{"formula": "Pm-3m SrTiO3 (100) covered by P-3m1 SrMg2Sb2 (0001)", "xc": "r²SCAN+rVV10", "interfacial work of separation [J m⁻²]": 1.35, "shortest distance across the interface [angstrom]": 2.03, "potential step due to the interface dipole [eV]": -0.172}
{"formula": "Pm-3m CoAl (110) covered by P63/mmc Ti (10-11)", "xc": "r²SCAN+rVV10", "interfacial work of separation [J m⁻²]": 4.44, "shortest distance across the interface [angstrom]": 2.26, "work function of Ti minus that of CoAl [eV]": -0.992}
{"formula": "RuAl (110) on top of orthorhombic perovskite-structured LaScO3 (100)", "xc": "r²SCAN+rVV10", "remark": "this method failed a lab check: a work of adhesion's change between two substrates", "interfacial work of separation [J m⁻²]": 1.44, "work of adhesion W_ad (at most 2γ_metal) [J m⁻²]": 1.44, "contact angle [degrees]": 118}
{"formula": "P-3m1 AgScSe2(10-12) on R-3m RbTbS2(10-14), fit 2", "xc": "r²SCAN+rVV10", "interfacial work of separation [J m⁻²]": 0.473, "shortest distance across the interface [angstrom]": 2.52, "potential step due to the interface dipole [eV]": 1.17}
{"formula": "Pm-3m Fe4N (100) covered by Im-3m Li (100)", "xc": "r²SCAN+rVV10", "interfacial work of separation [J m⁻²]": 2.14, "shortest distance across the interface [angstrom]": 2.63, "work function of Li minus that of Fe4N [eV]": -1.09}
{"formula": "Sb (0001) on top of tungsten carbide-structured MoC (10−11)", "xc": "r²SCAN+rVV10", "interfacial work of separation [J m⁻²]": 1.40, "work of adhesion W_ad (at most 2γ_metal) [J m⁻²]": 0.601, "contact angle [degrees]": 0, "interface spacing [angstrom]": 2.60}
{"formula": "P-3m1 La2O3 (0001) covered by P-3m1 Rb2PtC2 (11-20), fit 3", "xc": "r²SCAN+rVV10", "interfacial work of separation [J m⁻²]": 0.665, "shortest distance across the interface [angstrom]": 2.83, "potential step due to the interface dipole [eV]": -1.31}
{"formula": "Pnnm PtGe2 (101) covered by Ccce AuSn4 (010)", "xc": "r²SCAN+rVV10", "interfacial work of separation [J m⁻²]": 1.51, "shortest distance across the interface [angstrom]": 2.68, "work function of AuSn4 minus that of PtGe2 [eV]": -0.565}
{"formula": "Cmc21 Rb2S3 (100) covered by F-43m CdSe (110)", "xc": "r²SCAN+rVV10", "interfacial work of separation [J m⁻²]": 0.582, "shortest distance across the interface [angstrom]": 2.57, "potential step due to the interface dipole [eV]": 0.565}
{"formula": "Fm-3m TiN(100) on P63/mmc ScTe(10-11)", "xc": "r²SCAN+rVV10", "interfacial work of separation [J m⁻²]": 1.34, "shortest distance across the interface [angstrom]": 2.18, "work function of TiN minus that of ScTe [eV]": -0.856}
{"formula": "I4/mmm SrO2(001) on P-4m2 InGaP2(001) [zincblende (100)]", "xc": "r²SCAN+rVV10", "interfacial work of separation [J m⁻²]": 0.460, "shortest distance across the interface [angstrom]": 2.18, "potential step due to the interface dipole [eV]": -1.23}
{"formula": "P63/mmc Sm (0001) covered by Pm-3n Cr3Si (111)", "xc": "r²SCAN+rVV10", "interfacial work of separation [J m⁻²]": 3.61, "shortest distance across the interface [angstrom]": 2.77, "work function of Cr3Si minus that of Sm [eV]": 1.29}
{"formula": "F-43m InP (100) covered by Pa-3 RuS2 (100)", "xc": "r²SCAN+rVV10", "interfacial work of separation [J m⁻²]": 1.44, "shortest distance across the interface [angstrom]": 2.48, "potential step due to the interface dipole [eV]": 0.395}
{"formula": "I-42m Cu2ZnGeS4 (001) covered by I4/mcm Fe2B (001)", "xc": "r²SCAN+rVV10", "remark": "this method failed a lab check: work of separation", "interfacial work of separation [J m⁻²]": 1.47}
{"formula": "P42/nmc HfO2 (100) covered by P63/mmc Mg3BN3 (10-10)", "xc": "r²SCAN+rVV10", "interfacial work of separation [J m⁻²]": 2.02, "shortest distance across the interface [angstrom]": 1.98, "potential step due to the interface dipole [eV]": -0.549}
{"formula": "P63/mmc LiO (11-20) covered by P-43m Cu3TaSe4 (110)", "xc": "r²SCAN+rVV10", "interfacial work of separation [J m⁻²]": 0.833, "shortest distance across the interface [angstrom]": 1.94, "potential step due to the interface dipole [eV]": 0.729}
{"formula": "I-4 ZnGa2S4 (100) covered by Pm-3m TbHg (100)", "xc": "r²SCAN+rVV10", "remark": "this method failed a lab check: work of separation", "interfacial work of separation [J m⁻²]": 2.76}
{"formula": "P63/mmc V2AlC(0001) on Cmcm TlI(010)", "xc": "r²SCAN+rVV10", "remark": "this method failed a lab check: work of separation", "interfacial work of separation [J m⁻²]": 1.55}
{"formula": "R-3c AlF3 (01-12) covered by Pm-3m HoHg (110)", "xc": "r²SCAN+rVV10", "remark": "this method failed a lab check: work of separation", "interfacial work of separation [J m⁻²]": 1.03}
{"formula": "Pm-3m KMgH3 (110) covered by F-43m ZnSe (110)", "xc": "r²SCAN+rVV10", "interfacial work of separation [J m⁻²]": 0.980, "shortest distance across the interface [angstrom]": 1.70, "potential step due to the interface dipole [eV]": 1.69}
{"formula": "Pm-3m TiRu(110) on Fm-3m TbAs(100), fit 2", "xc": "r²SCAN+rVV10", "interfacial work of separation [J m⁻²]": 2.56, "shortest distance across the interface [angstrom]": 2.52, "work function of TiRu minus that of TbAs [eV]": 0.740}
{"formula": "Pnma IrGe (001) covered by Fm-3m ScSe (100)", "xc": "r²SCAN+rVV10", "interfacial work of separation [J m⁻²]": 2.02, "shortest distance across the interface [angstrom]": 2.74, "work function of ScSe minus that of IrGe [eV]": -1.73}
{"formula": "P63/mmc MgMoN2 (0001) covered by Pnma SrCO3 (001)", "xc": "r²SCAN+rVV10", "interfacial work of separation [J m⁻²]": 1.86, "shortest distance across the interface [angstrom]": 2.02, "potential step due to the interface dipole [eV]": -3.33}
{"formula": "Fm-3m LuS (100) covered by P4/mmm TaRu (101)", "xc": "r²SCAN+rVV10", "interfacial work of separation [J m⁻²]": 2.21, "shortest distance across the interface [angstrom]": 2.45, "work function of TaRu minus that of LuS [eV]": 2.15}
{"formula": "Fm-3m Pd(111) on R3m KNO3(11-20)", "xc": "r²SCAN+rVV10", "remark": "this method failed a lab check: work of separation", "interfacial work of separation [J m⁻²]": 0.471}
{"formula": "Pnma ThS2 (001) covered by Im-3m Ta (110)", "xc": "r²SCAN+rVV10", "remark": "this method failed a lab check: work of separation", "interfacial work of separation [J m⁻²]": 2.37}
{"formula": "Fm-3m Ir2P (100) covered by I41/amd Sn (100), fit 2", "xc": "r²SCAN+rVV10", "interfacial work of separation [J m⁻²]": 3.75, "shortest distance across the interface [angstrom]": 2.63, "work function of Sn minus that of Ir2P [eV]": -1.02}
{"formula": "I-42d ZnGeAs2 (110) covered by P213 RhSi (110)", "xc": "r²SCAN+rVV10", "remark": "this method failed a lab check: work of separation", "interfacial work of separation [J m⁻²]": 1.38}
{"formula": "Cmcm ZrTe5 (010) covered by P63/mmc Ti2AlC (0001)", "xc": "r²SCAN+rVV10", "interfacial work of separation [J m⁻²]": 2.27, "shortest distance across the interface [angstrom]": 2.66, "work function of Ti2AlC minus that of ZrTe5 [eV]": 0.288}
{"formula": "I41/amd Mg2NF (001) covered by Fm-3m TaN (100)", "xc": "r²SCAN+rVV10", "remark": "this method failed a lab check: work of separation", "interfacial work of separation [J m⁻²]": 1.05}
{"formula": "Pnma Ca3SiO (100) covered by Fm-3m Pt (110)", "xc": "r²SCAN+rVV10", "remark": "this method failed a lab check: work of separation", "interfacial work of separation [J m⁻²]": 3.86}
{"formula": "P4/nmm LaCuOSe (102) covered by Fm-3m Pd (100)", "xc": "r²SCAN+rVV10", "remark": "this method failed a lab check: work of separation", "interfacial work of separation [J m⁻²]": 1.82}